Computed values

crystal, symmetry, system, functional, result, experiment
RuMoCN, P3m1, -, MS2, mean density of states in a window of roughly ±0.2 eV centred on EF 0.513 states/eV per atom, -
HgGaSeTe, P-6m2, -, r²SCAN+rVV10, mean density of states in a window of roughly ±0.2 eV centred on EF 0.277 states/eV per atom, -
WAs2, C2/m, "+3% strain along the [100] axis, no transverse cell relaxation", r2SCAN, mean density of states in a window of roughly ±0.2 eV centred on EF 0.419 states/eV per atom, -
TiN, -, with the lattice vectors of ZrN, PBEsol, mean density of states in a window of roughly ±0.2 eV centred on EF 0.575 states/eV per atom; mean carrier speed at the Fermi energy 5.564 10⁵ m/s; Hill-averaged shear modulus GH 86.14 GPa; VRH-averaged elastic modulus E 194.7 GPa; C11 151.0 GPa; C12 56.16 GPa, "unstrained TiN (NaCl type, Fm-3m): Young's modulus = 390 GPa; unstrained TiN (cubic, Fm-3m): shear modulus = 192 GPa"
Sr2Zr2Bi3Cl3, Amm2, -, PBE, mean density of states in a window of roughly ±0.2 eV centred on EF 0.295 states/eV per atom, -
B1 ZrC, -, at 20 gigapascals, SCAN, mean density of states in a window of roughly ±0.2 eV centred on EF 0.132 states/eV per atom; direction-averaged Drude plasma frequency 3.307 eV; direction-averaged ρλ 31.36 10⁻¹⁶ Ω m², -
CdSnSbBi, Pmm2, biaxially strained by -3% in the (100) plane, LDA, mean density of states in a window of roughly ±0.2 eV centred on EF 0.458 states/eV per atom; mean carrier speed at the Fermi energy 6.968 10⁵ m/s, -
Hf2NO, R-3m, -, r2SCAN, mean density of states in a window of roughly ±0.2 eV centred on EF 0.367 states/eV per atom; mean carrier speed at the Fermi energy 7.439 10⁵ m/s, -
MnIrPt4Al2, R-3m, -, r2SCAN, mean density of states in a window of roughly ±0.2 eV centred on EF 0.525 states/eV per atom; degree of spin polarisation around EF 0.75 %; maximum local spin moment 3.904 Bohr magnetons, -
WPN3, Amm2, biaxially strained by +2% in the (010) plane, PBEsol, mean density of states in a window of roughly ±0.2 eV centred on EF 0.129 states/eV per atom; energy difference ΔE with respect to the unstrained lattice 14.34 meV/atom; mean in-plane stress σ∥ (positive = tensile) 8.643 GPa, -
W3ZrSi5, Cm, -, PBEsol, mean density of states in a window of roughly ±0.2 eV centred on EF 0.395 states/eV per atom, -
Sn3Si2C3, Pm, with the lattice vectors of Ge3Si2C3, PBEsol, mean density of states in a window of roughly ±0.2 eV centred on EF 0.087 states/eV per atom, -
Ta4WN5, P-6m2, +2% uniaxial strain along [0001], r2SCAN, mean density of states in a window of roughly ±0.2 eV centred on EF 0.239 states/eV per atom; energy difference ΔE with respect to the unstrained lattice 8.969 meV/atom; uniaxial stress (tension positive) 13.28 GPa, -
MgY4ScOs2, R-3m, -, SCAN, mean density of states in a window of roughly ±0.2 eV centred on EF 0.680 states/eV per atom, -
CuSnO2, P4/nmm, -, PBE+D3(BJ), mean density of states in a window of roughly ±0.2 eV centred on EF 0.390 states/eV per atom, -
Zr2CN, P4/mmm, -, r2SCAN, mean density of states in a window of roughly ±0.2 eV centred on EF 0.237 states/eV per atom; mean carrier speed at the Fermi energy 8.479 10⁵ m/s, -